Simulation summary

rigid-ion Morse (force field) run on Ba2SrTi3O9 (space group P3m1), +0.75% biaxial strain in the (001) plane (remark: doubtful) finished: strain-induced change in total energy = 1.589 meV per atom, average in-plane stress (tensile positive) = 2.699 GPa
CHGNet 0.3.0 (machine-learned potential) run on Nb2InC MAX phase (space group P63/mmc), -0.75% biaxial strain in the (11-20) plane finished: strain-induced change in total energy = 0.549 meV per atom, average in-plane stress (tensile positive) = -0.712 GPa
LDA run on ordered In0.5Ga0.5Se (space group P-3m1), +2.4% biaxial strain in the (0001) plane finished: strain-induced change in total energy = 8.152 meV per atom, average in-plane stress (tensile positive) = 2.096 GPa
CHGNet 0.3.0+D3(BJ) (machine-learned potential) run on AlSe, free-standing 2D crystal, +0.75% uniaxial strain along a shortest lattice vector finished: strain-induced change in total energy = 0.195 meV per atom, σ_2D (uniaxial, tensile positive) = 0.219 N/m
SevenNet-0 (machine-learned potential) run on CuPt-ordered Ga0.5Al0.5As, +2.4% biaxial strain in the (0001) plane finished: strain-induced change in total energy = 10.11 meV per atom, average in-plane stress (tensile positive) = 2.742 GPa
PET-OMAD-S+D3(BJ) (machine-learned potential) run on Si2GeN4 (space group P2_1/m), +2% uniaxial strain along [010] finished: strain-induced change in total energy = 5.716 meV per atom, stress along the uniaxial loading direction (positive for tension) = 8.278 GPa
PBEsol run on HfSnS2Te2, free-standing 2D crystal, +1.5% uniaxial strain in its plane, at right angles to a shortest lattice vector (remark: doubtful) finished: strain-induced change in total energy = 1.279 meV per atom
r²SCAN run on AuAg9In2 (space group Cmmm), -0.8% uniaxial strain along [100] (remark: doubtful) finished: strain-induced change in total energy = 0.496 meV per atom